Relaxed structures from a DFT study of an N vacancy near the interface of SiO2 on the polar faces of Al0.25Ga0.75N

They can include metastable forms and reference structures, such as a clean host or a free molecule. Learned potentials proposed many of the starting structures, and made any amorphous part.

A periodic cell (Al20Ga59H6N74O73Si33, charge -2, net moment 1 μB), relaxed in r2SCAN:
265
Lattice="11.4786 0 0 -0.4415 11.4701 0 0.8757 -0.6175 24.9292" pbc="T T T"
N 2.095 8.795 0.212
N 8.439 7.185 0.485
N 5.38 7.936 0.64
N 4.553 10.992 0.581
N 9.344 4.152 0.663
N 6.177 4.895 0.743
N 3.251 5.712 0.695
N 0.095 6.447 0.653
N 1.824 0.38 0.815
N 0.994 3.39 0.828
N 10.685 9.568 0.812
N 7.729 10.325 0.818
N 10.324 1.136 0.917
N 7.162 1.886 0.861
N 4.078 2.652 0.964
Ga 7.973 5.409 1.236
Ga 1.874 7.05 1.198
Ga 10.239 7.715 1.209
Al 1.008 10.03 1.227
Ga 6.707 0.058 1.35
Ga 3.703 0.778 1.325
Ga 11.108 4.7 1.302
Ga 7.139 8.524 1.287
Ga 3.837 9.201 1.273
Al 0.558 1.642 1.428
Ga 8.951 2.387 1.391
Ga 2.751 3.967 1.411
Al 4.965 6.216 1.363
Al 9.428 10.856 1.416
Ga 5.852 3.161 1.491
N 7.987 5.457 3.223
N 1.925 6.995 3.206
N 10.235 7.722 3.184
N 7.129 8.505 3.238
N 1.05 9.988 3.151
N 6.743 0.103 3.297
N 3.737 0.766 3.297
N 0.608 1.645 3.292
N 8.934 2.416 3.33
N 2.792 3.988 3.344
N 11.132 4.693 3.251
N 4.965 6.302 3.278
N 9.411 10.803 3.286
N 5.863 3.225 3.403
Al 2.421 8.782 3.683
Ga 0.134 6.487 3.845
Ga 10.749 9.503 3.831
Ga 1.934 0.316 3.853
Ga 10.294 1.134 3.894
Ga 4.094 2.605 3.933
Ga 1.003 3.444 3.917
Ga 9.354 4.22 3.899
Al 6.268 5.004 3.909
Al 3.227 5.759 3.883
Ga 8.477 7.229 3.866
Al 5.42 8.083 3.946
Ga 7.626 10.297 3.899
Ga 7.162 1.881 3.954
Ga 4.598 10.823 3.996
N 2.4 8.746 5.699
N 1.905 0.351 5.798
N 10.28 1.13 5.825
N 9.411 4.233 5.847
N 6.289 4.976 5.804
N 3.204 5.762 5.788
N 0.16 6.46 5.816
N 8.49 7.25 5.817
N 5.407 8.007 5.834
N 10.737 9.517 5.773
N 7.161 1.858 5.892
N 4.076 2.659 5.876
N 0.962 3.459 5.85
N 7.585 10.323 5.856
N 4.575 11.059 5.981
Ga 0.578 1.633 6.431
Ga 8.949 2.418 6.433
Ga 2.749 3.974 6.441
Al 11.153 4.713 6.431
Al 1.908 7.01 6.372
Ga 10.273 7.743 6.42
Al 4.113 9.273 6.412
Ga 1.042 10.017 6.382
Ga 9.398 10.795 6.408
Al 6.74 0.112 6.493
Ga 3.662 0.858 6.485
Ga 5.859 3.193 6.483
Ga 8.042 5.471 6.5
Ga 4.975 6.237 6.513
Ga 7.163 8.518 6.498
N 11.149 4.684 8.316
N 1.901 6.983 8.28
N 4.135 9.223 8.339
N 1.016 10.084 8.337
N 9.389 10.791 8.335
N 6.732 0.123 8.38
N 0.594 1.598 8.367
N 8.937 2.409 8.352
N 5.823 3.235 8.444
N 2.781 3.935 8.386
N 10.235 7.76 8.356
N 7.11 8.488 8.448
N 3.617 0.898 8.452
N 7.994 5.445 8.453
N 5.022 6.236 8.5
Ga 10.261 1.118 8.939
Ga 0.101 6.486 8.915
Ga 2.331 8.785 8.931
Al 1.87 0.351 8.979
Ga 7.175 1.919 9.019
Al 4.078 2.69 8.953
Ga 0.997 3.404 9.008
Ga 9.384 4.182 9.011
Ga 3.225 5.712 9.04
Ga 10.723 9.538 9.002
Ga 7.621 10.294 8.983
Ga 4.527 11.023 8.986
Al 6.285 4.955 9.147
Ga 8.484 7.239 9.085
Al 5.39 8.007 9.121
N 10.244 1.138 10.847
N 4.056 2.703 10.812
N 0.129 6.513 10.837
N 2.305 8.737 10.847
N 1.857 0.386 10.882
N 9.404 4.118 10.93
N 10.681 9.56 10.938
N 7.616 10.31 10.895
N 7.225 1.918 10.954
N 0.963 3.337 10.95
N 3.159 5.742 11.041
N 8.493 7.228 11.021
N 4.475 10.995 10.996
N 6.287 4.936 11.115
N 5.344 8.056 11.08
Al 1.84 7.011 11.225
Ga 3.646 0.915 11.259
Ga 6.717 0.13 11.514
Al 0.503 1.567 11.494
Al 8.978 2.378 11.548
Ga 11.178 4.706 11.493
Ga 9.368 10.837 11.463
Ga 5.805 3.085 11.607
Ga 7.188 8.543 11.643
Ga 2.712 3.894 11.666
Ga 8.142 5.418 11.691
Ga 10.28 7.771 11.688
Al 3.939 9.255 11.665
Ga 0.983 10.045 11.701
Ga 4.948 6.24 11.805
O 11.695 1.093 13.14
O 5.313 2.146 13.13
H 2.767 3.772 13.187
O 11.425 5.171 13.233
H 10.474 7.861 13.203
O 6.904 -0.109 13.278
O 9.248 2.162 13.252
O 3.205 9.138 13.259
O 8.738 5.3 13.407
O 7.565 8.909 13.408
O 4.976 6.224 13.65
O 9.09 11.072 13.68
Si 10.284 1.127 13.921
Si 7.523 10.404 13.991
Si 10.143 5.261 14.194
Si 5.39 2.359 14.72
O 6.486 3.556 14.949
Si 3.228 9.191 14.873
Si 4.338 6.322 15.126
O 4.314 10.341 15.142
O 3.873 2.688 15.203
O 10.281 4.014 15.222
O 10.189 6.557 15.212
O 3.137 5.215 15.264
O 3.65 7.747 15.411
O 10.67 1.467 15.46
O 7.005 10.455 15.532
O 5.895 1.144 15.659
O 1.285 3.211 15.663
O 1.857 9.496 15.731
Si 2.817 3.729 15.828
Si 5.524 11.028 15.935
Si 11.191 2.937 15.977
O 7.957 5.495 16.073
Si 7.312 3.997 16.258
O 5.377 6.244 16.399
Si 9.095 6.641 16.382
O 8.683 8.217 16.597
O 10.906 9.687 16.681
O 8.358 2.888 16.8
Si 0.984 9.394 17.098
O 3.108 3.776 17.402
Si 9.482 9.378 17.415
O 6.23 4.082 17.477
O 5.223 10.654 17.469
O 10.834 3.018 17.572
O 8.572 10.693 17.742
Si 5.806 5.603 17.834
O 9.67 6.206 17.837
O 1.062 7.95 17.89
Si 9.303 2.9 18.13
O 1.497 10.552 18.145
O 7.104 6.21 18.643
Si 3.223 4.616 18.754
O 4.528 5.584 18.813
O 1.931 5.575 18.893
O 9.917 8.878 18.9
Si 5.527 -0.382 19.008
O 9.145 1.541 18.973
Si 8.641 5.74 19.004
Si 8.571 0.041 19.098
O 4.551 0.917 19.12
O 8.838 4.127 19.1
Si 1.459 7.086 19.228
O 7.006 0.107 19.409
Si 1.749 -0.36 19.667
O 3.402 3.449 19.841
O 4.58 9.762 19.821
O 2.135 1.195 19.883
O 2.714 7.856 19.888
Si 3.615 1.866 20.066
O 11.261 10.872 20.11
Si 10.06 9.81 20.226
O 11.713 6.852 20.292
O 9.076 6.457 20.375
O 8.75 10.728 20.379
Si 3.343 9.129 20.665
O 2.224 10.294 20.709
Si 10.353 7.108 21.13
O 10.252 8.706 21.367
O 4.342 1.885 21.498
O 5.723 -0.294 22.111
O 3.582 8.634 22.194
Si 5.224 1.14 22.607
O 10.176 6.463 22.643
O 1.384 7.322 23.037
O 6.147 8.61 23.069
O 5.275 4.108 23.234
O 11.452 4.228 23.262
O 2.701 4.76 23.312
O 6.437 1.908 23.366
O 10.13 1.902 23.361
O 8.728 4.086 23.355
O 7.404 6.257 23.363
Si 2.516 8.395 23.421
O 8.127 -0.574 23.55
O 1.499 0.932 23.494
O 4.703 6.561 23.474
O 8.735 8.343 23.516
O 1.887 9.918 23.504
Ga 1.108 5.599 23.625
Ga 5.945 10.315 23.553
O 10.276 10.378 23.587
O 4.072 0.676 23.721
Ga 6.966 3.704 23.728
Si 8.947 6.761 23.675
Si 10.156 3.448 23.777
Si 4.166 5.068 23.823
Si 6.135 7.233 23.804
Ga 11.238 0.607 23.872
Si 2.658 -0.047 23.989
Si 8.809 9.869 23.978
H 1.901 2.759 24.732
H 11.499 9.042 24.721
H 7.991 1.237 24.764
H 5.033 2.063 24.879

A periodic cell (Al20Ga59H6N74O73Si33, charge -1), relaxed in r2SCAN:
265
Lattice="11.4786 0 0 -0.4415 11.4701 0 0.8757 -0.6175 24.9292" pbc="T T T"
N 2.127 8.787 0.237
N 8.471 7.173 0.491
N 4.59 10.994 0.599
N 9.382 4.145 0.693
N 3.282 5.708 0.726
N 0.13 6.442 0.688
N 5.405 7.938 0.669
N 1.869 0.38 0.838
N 6.208 4.891 0.77
N 10.721 9.565 0.843
N 7.767 10.323 0.85
N 10.361 1.127 0.944
N 7.202 1.881 0.886
N 1.03 3.385 0.857
N 4.117 2.645 0.982
Ga 1.908 7.047 1.225
Ga 10.271 7.711 1.228
Al 1.046 10.028 1.25
Ga 3.744 0.774 1.349
Ga 11.145 4.695 1.33
Ga 8.008 5.403 1.253
Ga 7.176 8.519 1.302
Ga 3.871 9.207 1.291
Ga 6.744 0.053 1.371
Ga 8.992 2.38 1.417
Ga 2.79 3.959 1.432
Al 5 6.213 1.386
Al 9.466 10.851 1.45
Al 0.597 1.636 1.45
Ga 5.89 3.156 1.512
N 8.035 5.456 3.249
N 1.97 6.996 3.24
N 10.28 7.722 3.213
N 1.094 9.986 3.181
N 6.789 0.095 3.325
N 3.783 0.762 3.325
N 0.652 1.639 3.319
N 11.178 4.69 3.283
N 5.01 6.3 3.305
N 7.175 8.502 3.263
N 9.458 10.798 3.324
N 8.983 2.409 3.362
N 5.911 3.22 3.427
N 2.837 3.983 3.37
Al 2.474 8.786 3.698
Ga 1.98 0.312 3.875
Ga 10.343 1.128 3.927
Ga 1.048 3.436 3.937
Ga 9.399 4.216 3.921
Al 6.316 5.001 3.926
Al 3.272 5.756 3.902
Ga 0.177 6.486 3.867
Ga 8.524 7.228 3.891
Ga 10.799 9.5 3.862
Ga 7.674 10.291 3.927
Ga 7.211 1.874 3.975
Ga 4.142 2.602 3.95
Al 5.469 8.078 3.968
Ga 4.646 10.822 4.019
N 2.454 8.748 5.743
N 1.962 0.348 5.828
N 6.345 4.977 5.826
N 3.257 5.761 5.812
N 0.209 6.459 5.85
N 10.801 9.517 5.815
N 10.341 1.122 5.869
N 7.22 1.853 5.919
N 4.132 2.658 5.896
N 1.013 3.45 5.877
N 9.463 4.227 5.876
N 8.549 7.254 5.854
N 5.466 8.009 5.861
N 7.648 10.32 5.897
N 4.638 11.06 6.011
Ga 2.8 3.968 6.447
Al 11.207 4.707 6.448
Al 1.959 7.007 6.386
Al 4.175 9.276 6.428
Ga 1.103 10.024 6.419
Ga 9.462 10.788 6.448
Al 6.802 0.11 6.521
Ga 3.72 0.856 6.497
Ga 0.641 1.626 6.466
Ga 9.006 2.411 6.455
Ga 5.917 3.191 6.49
Ga 8.099 5.472 6.517
Ga 5.032 6.239 6.523
Ga 10.331 7.747 6.453
Ga 7.219 8.517 6.528
N 11.209 4.676 8.339
N 1.956 6.974 8.306
N 6.805 0.121 8.419
N 0.672 1.586 8.418
N 9.005 2.397 8.382
N 2.832 3.929 8.393
N 10.303 7.776 8.409
N 4.204 9.233 8.371
N 1.098 10.098 8.407
N 9.47 10.776 8.393
N 3.688 0.902 8.463
N 5.889 3.235 8.454
N 8.059 5.452 8.479
N 5.083 6.246 8.52
N 7.168 8.49 8.492
Al 4.138 2.688 8.947
Ga 0.15 6.473 8.931
Ga 2.41 8.768 8.906
Al 1.976 0.373 9.042
Ga 10.335 1.113 8.973
Ga 7.237 1.924 9.035
Ga 1.056 3.398 9.034
Ga 9.444 4.176 9.019
Ga 3.292 5.694 9.027
Ga 7.694 10.291 9.017
Ga 4.587 11.049 9.009
Al 6.344 4.955 9.142
Ga 8.546 7.245 9.113
Ga 10.813 9.543 9.06
Al 5.446 8.015 9.15
N 4.108 2.74 10.788
N 2.386 8.694 10.849
N 10.324 1.128 10.883
N 9.458 4.111 10.935
N 0.181 6.494 10.863
N 7.722 10.296 10.937
N 2.006 0.392 11
N 7.28 1.926 10.989
N 1.016 3.315 10.987
N 3.224 5.729 11.023
N 4.556 11.028 11.016
N 6.339 4.938 11.108
N 8.566 7.246 11.058
N 10.854 9.582 11.072
Al 1.901 6.963 11.181
N 5.369 8.084 11.153
Ga 6.815 0.12 11.522
Ga 3.821 1.002 11.483
Ga 11.224 4.681 11.519
Ga 9.463 10.837 11.526
Al 0.572 1.546 11.565
Al 9.045 2.377 11.563
Ga 5.843 3.088 11.588
Ga 1.202 10.053 11.567
Ga 2.77 3.9 11.658
Ga 8.184 5.412 11.665
Ga 10.362 7.746 11.741
Ga 7.245 8.543 11.691
Al 3.969 9.342 11.65
Ga 4.996 6.222 11.8
O 5.099 1.979 13.036
O 2.695 9.746 13.104
O 11.733 0.964 13.188
H 2.812 3.798 13.178
O 6.96 -0.068 13.295
O 9.328 2.137 13.258
O 11.398 5.145 13.264
H 10.577 7.863 13.254
O 8.701 5.248 13.387
O 7.551 8.911 13.464
O 4.996 6.043 13.632
O 9.106 11.04 13.757
Si 10.313 1.083 13.965
Si 7.523 10.409 14.041
Si 10.093 5.239 14.191
Si 5.223 2.268 14.643
O 3.278 7.698 14.635
Si 3.007 9.281 14.677
O 6.395 3.414 14.775
O 4.394 10.05 14.923
Si 4.148 6.358 14.965
O 3.744 2.707 15.14
O 10.17 4.009 15.234
O 3.008 5.226 15.247
O 10.098 6.557 15.175
O 10.639 1.461 15.503
O 5.631 1.017 15.57
O 6.934 10.468 15.561
O 1.166 3.236 15.687
Si 2.704 3.74 15.819
O 1.864 9.55 15.791
O 7.756 5.586 15.893
Si 5.392 10.914 15.857
Si 11.079 2.955 16.018
Si 7.13 4.071 16.072
O 5.049 6.582 16.337
Si 8.947 6.668 16.287
O 8.619 8.261 16.522
O 10.888 9.668 16.622
O 8.146 3.006 16.746
O 5.929 4.266 17.149
Si 0.937 9.396 17.132
Si 9.45 9.397 17.348
O 3 3.762 17.386
O 4.921 10.558 17.352
O 10.634 3.062 17.585
O 8.584 10.744 17.637
Si 5.585 5.762 17.668
O 9.467 6.177 17.742
O 1.028 7.928 17.865
Si 9.078 2.966 18.085
O 1.408 10.544 18.197
O 6.916 6.279 18.489
Si 3.122 4.603 18.74
O 4.38 5.631 18.726
O 9.87 8.914 18.84
Si 5.37 -0.454 18.904
O 8.895 1.587 18.885
O 1.807 5.532 18.916
Si 8.429 5.784 18.926
Si 8.463 0.041 18.976
O 4.463 0.887 19.07
O 8.582 4.17 19.068
O 6.887 -0.034 19.191
Si 1.353 7.056 19.227
Si 1.67 -0.368 19.727
O 3.373 3.432 19.813
O 4.449 9.724 19.776
O 2.093 1.178 19.946
O 2.596 7.811 19.921
Si 3.582 1.848 20.063
O 11.172 10.888 20.148
O 11.557 6.869 20.23
Si 9.952 9.838 20.183
O 8.896 6.513 20.281
O 8.645 10.768 20.275
Si 3.249 9.087 20.672
O 2.128 10.25 20.751
Si 10.19 7.119 21.059
O 10.074 8.716 21.316
O 4.375 1.87 21.461
O 5.755 -0.3 22.106
O 3.563 8.602 22.187
Si 5.248 1.136 22.592
O 10.08 6.444 22.555
O 1.373 7.327 23.079
O 6.144 8.611 23.092
O 5.291 4.102 23.261
O 11.451 4.265 23.283
O 2.72 4.752 23.345
O 6.459 1.906 23.356
O 10.172 1.904 23.386
O 8.748 4.082 23.396
O 7.394 6.247 23.388
Si 2.528 8.384 23.447
O 1.527 0.927 23.524
O 4.708 6.56 23.507
O 1.923 9.915 23.539
O 8.162 -0.581 23.573
O 8.738 8.331 23.563
Ga 5.975 10.323 23.56
O 10.308 10.362 23.605
O 4.098 0.683 23.713
Ga 6.984 3.696 23.746
Ga 1.136 5.6 23.655
Si 8.941 6.743 23.679
Si 10.182 3.449 23.805
Si 6.14 7.236 23.831
Ga 11.266 0.594 23.895
Si 4.186 5.064 23.853
Si 2.694 -0.046 24.01
Si 8.841 9.861 24.006
H 8.037 1.232 24.789
H 1.937 2.753 24.761
H 11.531 9.042 24.752
H 5.069 2.049 24.896

A periodic cell (Al20Ga59H6N74O73Si33, net moment 1 μB), relaxed in r2SCAN:
265
Lattice="11.4786 0 0 -0.4415 11.4701 0 0.8757 -0.6175 24.9292" pbc="T T T"
N 2.2 8.807 0.326
N 8.481 7.168 0.493
N 4.609 11.034 0.568
N 9.391 4.144 0.696
N 3.287 5.712 0.728
N 0.144 6.441 0.701
N 5.415 7.93 0.665
N 6.223 4.888 0.763
N 7.775 10.319 0.848
N 1.874 0.392 0.852
N 10.367 1.125 0.939
N 7.211 1.884 0.881
N 1.032 3.387 0.855
N 10.737 9.56 0.851
N 4.123 2.666 0.968
Ga 1.912 7.035 1.242
Ga 10.28 7.707 1.232
Ga 3.983 9.261 1.169
Ga 3.743 0.807 1.323
Ga 11.149 4.692 1.336
Ga 8.019 5.398 1.256
Ga 7.198 8.514 1.298
Al 1.047 10.046 1.265
Ga 6.765 0.059 1.358
Ga 9.002 2.378 1.415
Ga 2.788 3.963 1.431
Al 5.01 6.191 1.377
Al 9.475 10.85 1.445
Al 0.594 1.643 1.454
Ga 5.899 3.157 1.506
N 1.992 7.025 3.249
N 10.28 7.722 3.216
N 1.114 9.982 3.192
N 6.763 0.07 3.314
N 3.757 0.798 3.302
N 0.64 1.64 3.321
N 11.178 4.691 3.287
N 8.037 5.45 3.25
N 5.011 6.263 3.293
N 7.162 8.492 3.261
N 9.452 10.793 3.32
N 8.973 2.399 3.36
N 5.91 3.207 3.421
N 2.825 3.991 3.368
Ga 1.966 0.325 3.883
Ga 10.335 1.124 3.935
Ga 1.041 3.434 3.948
Ga 9.397 4.207 3.928
Al 6.324 4.978 3.929
Al 3.271 5.751 3.913
Ga 0.172 6.484 3.877
Ga 8.526 7.219 3.899
Al 2.4 8.776 3.858
Ga 10.789 9.499 3.869
Ga 7.668 10.281 3.929
Ga 7.204 1.862 3.976
Ga 4.134 2.623 3.953
Al 5.484 7.992 3.952
Ga 4.585 10.899 3.978
N 1.952 0.343 5.83
N 6.336 4.974 5.826
N 3.247 5.759 5.817
N 5.442 8.015 5.834
N 2.427 8.742 5.797
N 10.792 9.514 5.818
N 10.333 1.115 5.871
N 7.206 1.841 5.914
N 4.124 2.651 5.894
N 1.006 3.446 5.881
N 9.454 4.219 5.878
N 0.202 6.455 5.852
N 8.539 7.25 5.855
N 7.638 10.312 5.89
N 4.619 11.031 5.959
Al 1.943 6.986 6.423
Al 6.787 0.097 6.513
Ga 3.709 0.849 6.501
Ga 0.63 1.624 6.48
Ga 8.995 2.402 6.463
Ga 5.909 3.185 6.498
Ga 2.792 3.96 6.46
Al 11.197 4.7 6.458
Ga 8.092 5.465 6.526
Ga 5.022 6.234 6.532
Ga 10.321 7.745 6.467
Ga 7.207 8.513 6.53
Al 4.16 9.266 6.461
Ga 1.074 10.036 6.46
Ga 9.449 10.784 6.459
N 11.199 4.673 8.345
N 1.945 6.966 8.325
N 6.785 0.112 8.408
N 0.665 1.58 8.425
N 8.993 2.389 8.385
N 2.824 3.923 8.399
N 10.294 7.774 8.416
N 4.193 9.231 8.381
N 1.086 10.096 8.428
N 9.458 10.77 8.397
N 3.683 0.893 8.456
N 5.88 3.23 8.454
N 8.05 5.447 8.48
N 5.074 6.245 8.519
N 7.154 8.485 8.487
Ga 2.397 8.761 8.931
Ga 10.325 1.106 8.986
Ga 7.225 1.915 9.041
Al 4.13 2.681 8.956
Ga 1.046 3.394 9.046
Ga 9.433 4.169 9.029
Ga 3.284 5.688 9.046
Ga 0.137 6.467 8.952
Ga 7.68 10.287 9.025
Ga 4.576 11.046 9.036
Al 1.971 0.372 9.063
Al 6.336 4.951 9.149
Ga 8.535 7.241 9.121
Ga 10.798 9.54 9.087
Al 5.437 8.01 9.166
N 4.1 2.734 10.792
N 10.315 1.122 10.891
N 9.448 4.106 10.94
N 0.17 6.491 10.877
N 2.376 8.688 10.867
N 7.712 10.293 10.941
N 2.005 0.392 11.013
N 7.269 1.92 10.991
N 1.006 3.311 10.993
N 3.215 5.724 11.032
N 4.547 11.026 11.028
N 6.33 4.934 11.11
N 8.555 7.245 11.062
N 10.846 9.581 11.088
Al 1.889 6.957 11.208
N 5.359 8.081 11.159
Ga 6.808 0.116 11.535
Ga 3.819 1.006 11.52
Ga 11.212 4.675 11.532
Al 0.564 1.542 11.576
Al 9.036 2.372 11.571
Ga 5.833 3.085 11.594
Ga 1.196 10.055 11.595
Ga 9.452 10.834 11.553
Ga 2.761 3.894 11.668
Ga 8.175 5.408 11.673
Ga 7.235 8.54 11.702
Al 3.959 9.34 11.667
Ga 4.988 6.216 11.812
Ga 10.349 7.743 11.757
O 5.078 1.966 13.039
O 2.677 9.761 13.114
O 11.724 0.952 13.194
H 2.805 3.787 13.186
O 6.955 -0.066 13.306
O 9.321 2.131 13.264
O 11.398 5.141 13.272
H 10.56 7.859 13.27
O 8.701 5.249 13.39
O 7.538 8.91 13.472
O 4.992 6.029 13.638
O 9.099 11.034 13.755
Si 10.306 1.079 13.975
Si 7.512 10.406 14.055
Si 10.091 5.235 14.2
Si 5.209 2.266 14.649
O 3.269 7.694 14.606
Si 3.004 9.279 14.683
O 6.387 3.407 14.769
O 4.399 10.036 14.914
Si 4.137 6.358 14.966
O 3.734 2.713 15.144
O 10.159 3.999 15.234
O 10.099 6.551 15.183
O 2.996 5.229 15.252
O 10.632 1.455 15.511
O 5.613 1.012 15.572
O 6.926 10.47 15.574
O 1.156 3.234 15.69
Si 2.692 3.743 15.825
O 1.882 9.545 15.815
O 7.751 5.587 15.892
Si 5.378 10.91 15.862
Si 11.07 2.952 16.025
Si 7.12 4.073 16.066
O 5.036 6.596 16.335
Si 8.945 6.666 16.291
O 8.627 8.263 16.523
O 10.906 9.658 16.634
O 8.131 3.008 16.746
O 5.914 4.275 17.136
Si 0.952 9.391 17.154
O 2.984 3.767 17.393
Si 9.464 9.393 17.351
O 4.885 10.558 17.351
O 10.622 3.063 17.589
O 8.606 10.745 17.634
Si 5.577 5.77 17.662
O 9.46 6.176 17.749
O 1.048 7.925 17.888
Si 9.064 2.967 18.085
O 1.419 10.534 18.226
O 6.908 6.282 18.489
Si 3.121 4.605 18.745
O 4.374 5.638 18.724
O 9.876 8.91 18.847
Si 5.366 -0.46 18.904
O 8.879 1.588 18.885
O 1.809 5.53 18.948
Si 8.418 5.781 18.927
Si 8.466 0.038 18.966
O 4.473 0.886 19.102
O 8.568 4.167 19.072
O 6.891 -0.062 19.17
Si 1.36 7.056 19.251
Si 1.674 -0.37 19.751
O 3.384 3.435 19.817
O 4.448 9.72 19.784
O 2.091 1.179 19.959
O 2.59 7.809 19.975
Si 3.578 1.852 20.072
O 11.558 6.876 20.25
Si 9.949 9.837 20.188
O 11.179 10.876 20.178
O 8.888 6.503 20.289
O 8.646 10.773 20.273
Si 3.254 9.096 20.692
O 2.139 10.263 20.79
Si 10.18 7.12 21.055
O 10.05 8.714 21.325
O 4.346 1.885 21.489
O 5.777 -0.273 22.072
O 3.598 8.631 22.216
Si 5.247 1.146 22.586
O 10.095 6.445 22.559
O 6.145 8.619 23.115
O 1.445 7.32 23.158
O 5.317 4.126 23.259
O 11.467 4.26 23.292
O 6.455 1.909 23.365
O 10.179 1.9 23.393
O 8.765 4.088 23.398
O 2.734 4.727 23.35
O 7.401 6.24 23.385
O 1.54 0.91 23.517
O 4.7 6.574 23.516
Si 2.594 8.384 23.486
Ga 6.014 10.352 23.508
O 8.198 -0.576 23.562
O 8.734 8.32 23.575
O 1.944 9.889 23.604
O 10.336 10.344 23.621
O 4.121 0.649 23.723
Ga 7.003 3.695 23.736
Ga 1.157 5.583 23.665
Si 8.953 6.733 23.676
Si 10.195 3.445 23.806
Si 6.151 7.226 23.814
Ga 11.277 0.587 23.886
Si 4.195 5.063 23.851
Si 2.705 -0.052 24.019
Si 8.862 9.85 24.002
H 8.05 1.236 24.784
H 1.937 2.756 24.759
H 11.553 9.04 24.759
H 5.084 2.082 24.882
